Sc5Si3 (P63/mcm); PBE; mean density of states in a window of roughly ±0.4 eV centred on E_F 0.680 states/eV per atom
Ni₃CoO₆ (R3); r2SCAN; net spin moment 0.3 μB/atom
PtCs₂Cl₃F₃ (Fmm2); PBEsol; ω_max(Γ) of the simulation cell 545.2 1/cm
Sn₃TiBa₄O₁₂ (Im3̄m); PBE; mass density 6.653 g/cm^3; mean NN distance 2.227 angstrom; a 8.300 angstrom; avg. distance from Ti to its 3 NNs 2.018 angstrom; avg. distance from Sn to its 3 NNs 2.075 angstrom
Cd2ZnSeTe2 (P3m1), neutral Te vacancy (next to 1 Cd and 3 Zn), 24-atom cell, from the pure elements; PBEsol; E_form 2.8 eV
α-ZrSi (Pnma), (1 0 0) surface plane, 13.9 Å thick film; optB88-vdW; γ_surf 2.5 J m-2
TiHf₂CN₂ (P3̄m1); TPSS; mean density of states in a window of roughly ±0.4 eV centred on E_F 0.334 states/eV per atom
Zr₈C₃N₅ (Cm); PBEsol; mean density of states in a window of roughly ±0.4 eV centred on E_F 0.277 states/eV per atom
TiLuN₂ (P4/mmm), (1 1 0) surface plane, 8.9 Å thick film; PBEsol; mean density of states in a window of roughly ±0.2 eV centred on E_F 0.229 states/eV per atom
Lu2TaNbO8 (P2); MACE-MPA-0 (machine-learned potential); shear modulus (VRH average) 52.45 GPa; E_VRH 137.4 GPa; ω_max(Γ) of the simulation cell 779.3 1/cm; E_mix (ref. LuTaO₄ and LuNbO₄, both P2/c) 3.030 meV atom⁻¹; Voigt-Reuss-Hill Poisson ratio ν_VRH 0.310; longitudinal acoustic velocity (polycrystalline average) 4.817 km s⁻¹
In₃La (Pm3̄m), (1 1 1) surface plane, 5.4 Å thick film; LDA; vacuum work function 3.7 eV
Al₄CuNiW₂ (P4/mmm); PBEsol; bulk elastic modulus 173 GPa